DFT results

Task: estimate the r2SCAN result for TaSnTiSe6 (space group P3m1).
Answer: density of states N(E) averaged over approximately E_F ± 0.2 eV 0.329 states/eV per atom